underdense amorphous InGaZnO4 of density 4.75 g/cm³, O atom (neighbours Ga at 1.82 Å (which has 4 O), Zn at 1.98 Å (4 O), In at 2.04 Å (5 O); 2.95 Å from the defect) at interstitial H (charge -1; as H on metal; nearest metals In at 1.8 Å, Ga at 2.8 Å, In at 3.1 Å, In at 3.1 Å and Zn at 3.2 Å) by r²SCAN (remark: not checked against measurements; a learned potential made the glass; usually not the lowest form at this charge; without the cell's charged background, about 0.2 eV higher per unit of positive charge; with the core hole its sign may differ) → initial-state O 1s core-level shift (CLS) from the mean O binding energy in the defect-free film -0.72 eV, O 1s BE shift (initial state only, same atom, defective minus pristine) -0.95 eV